Computed values

## an N dangling bond (backed by two Al and one Ga) with added F near the interface of Si3N4 on the polar faces of Al0.25Ga0.75N, 1.0 Å into the Al0.25Ga0.75N from interface 2, the N face, (000-1), of Al0.25Ga0.75N against Si3N4
TASK results
remark: one site in one model; a lower structure may be missing; the passivant doesn't stay bonded at the defect; the defect moves or rebonds away from this site; a nearby site is lower; a lower state of another sort isn't counted; its depth differs with its charge; the same calculation in HSE06 missed its lab check
energy of the 0/-1 transition level relative to the valence-band edge of Al0.25Ga0.75N: 0.52 eV

## interstitial H near the interface of SiO2 on the polar faces of Al0.25Ga0.75N, 1.5 Å into the amorphous SiO2 from interface 1, the metal face, (0001), of Al0.25Ga0.75N against SiO2, bonded to 1 O at charge +1, bonded to 1 Ga at charge -1
DFT-r2SCAN results
remark: one site in one model; the same calculation in HSE06 missed its lab check
energy of the +1/-1 transition level relative to the valence-band edge of Al0.25Ga0.75N: 1.90 eV

## Al-vacancy defect near the interface between Al2O3 and Al0.25Ga0.75N(0001), 4.1 Å into Al0.25Ga0.75N from interface 2, N-face Al0.25Ga0.75N (000-1) / Al2O3, 4-fold N coordination
HISS results
remark: one site in one model; a metastable level in HSE06; the defect moves or rebonds away from this site; the same calculation in HSE06 missed its lab check
energy of the +3/+2 transition level relative to the valence-band edge of Al0.25Ga0.75N: 1.40 eV